Simulation summary

compound	symmetry	case	method	result
RhLiF4	Cmmm	under uniaxial strain of -1.2% in the [010] direction	PBEsol	E_strained − E_unstrained 0.177 meV per atom; applied uniaxial stress (σ > 0 for tension) -0.428 GPa
Al3InP3Sb	Pmm2	+1.5% (001) biaxial strain	LDA	E_strained − E_unstrained 3.380 meV per atom; mean in-plane stress σ∥ (positive = tensile) 1.535 GPa
InPS4	I-4	+1.5% uniaxial strain along [001], other dimensions held	PBEsol	E_strained − E_unstrained 0.470 meV per atom; applied uniaxial stress (σ > 0 for tension) 0.480 GPa
TiSiC2	P-4m2	under uniaxial strain of -1% in the [001] direction	r2SCAN	E_strained − E_unstrained 0.853 meV per atom; applied uniaxial stress (σ > 0 for tension) -2.252 GPa
GaIn3TeS3	Pm	+1.5% (001) biaxial strain	r2SCAN+D3(BJ)	E_strained − E_unstrained 1.970 meV per atom; mean in-plane stress σ∥ (positive = tensile) 0.805 GPa
Ag3As11	Cm	+2% biaxial strain in the (001) plane	MACE-MPA-0 (machine-learned potential)	E_strained − E_unstrained 3.426 meV per atom
Al4CO4	Cmc2_1	under uniaxial strain of +0.75% in the [001] direction	r2SCAN	E_strained − E_unstrained 0.359 meV per atom; applied uniaxial stress (σ > 0 for tension) 1.247 GPa
Ga2In2STe3	P3m1	-3% (0001) biaxial strain	rVV10	E_strained − E_unstrained 13.30 meV per atom; mean in-plane stress σ∥ (positive = tensile) -2.369 GPa
AgNCO	P21/m	-4.5% uniaxial strain along [100], other dimensions held	rVV10	E_strained − E_unstrained 3.625 meV per atom; applied uniaxial stress (σ > 0 for tension) -1.896 GPa
Al2GaP3	P3m1	under uniaxial strain of +1% in the [0001] direction	LDA	E_strained − E_unstrained 0.949 meV per atom; applied uniaxial stress (σ > 0 for tension) 1.535 GPa
Ga5AlP4As2	P3m1	+2% uniaxial strain along [11-20]	PET-OMat-S (machine-learned potential)	E_strained − E_unstrained 2.727 meV per atom; applied uniaxial stress (σ > 0 for tension) 1.936 GPa
scrutinyite (PbO2)	-	+1% [100] uniaxial strain, lateral dimensions fixed	PBEsol	E_strained − E_unstrained 0.802 meV per atom; applied uniaxial stress (σ > 0 for tension) 1.859 GPa